{"formula": "free-standing Hf0.5Zr0.5O2 slab (parent phase: polar orthorhombic Pca21, orientation: (011), cation layers: 5)", "case": "polar axis along c, alternating Hf and Zr planes, clean surfaces", "xc": "HSE06 on r2SCAN+rVV10 geometries", "remark": "not checked against measurements; it may have no barrier to the lower form; only metastable; the k-mesh can miss a band edge", "ionisation energy EI on the P+ side [eV]": 5.45, "ionization energy of the negative polar surface [eV]": 6.99, "electron affinity (EA) on the face with positive polarisation charge [eV]": 1.49, "χ (P⁻ surface) [eV]": 3.02, "calculated energy band gap (counting any surface states) [eV]": 4.0}
{"formula": "a free-standing (001) film of 6 cation layers cut from polar orthorhombic (Pca21) ZrO2", "case": "polar axis c, with 2 H2O taken up on each face and 1 × (H⁺ taken off on the positive face and H⁺ added on the negative face) per 27 Å² cell", "xc": "one-shot HSE06 on r2SCAN+rVV10 orbitals and geometries", "remark": "this method missed its lab check; sensitive to the arrangement of H; the k-mesh can miss a band edge", "ionisation potential from the bulk valence band maximum at the positively polarised face [eV]": 6.79, "bulk-based ionization potential (IP) of the negative polar face [eV]": 6.27}
{"formula": "free-standing HfO2 slab (parent phase: polar orthorhombic Pca21, orientation: (011), cation layers: 8)", "case": "P along c, adsorption of 2 OH⁻ on the P+ surface and 2 H⁺ on the P− surface per 37 Å²", "xc": "HSE06 on r2SCAN+rVV10 geometries", "remark": "this method missed its lab check; it may have no barrier to the lower form; sensitive to the arrangement of H; only metastable; the k-mesh can miss a band edge", "ionisation potential from the bulk valence band maximum at the positively polarised face [eV]": 6.80, "bulk-based ionization potential (IP) of the negative polar face [eV]": 6.04}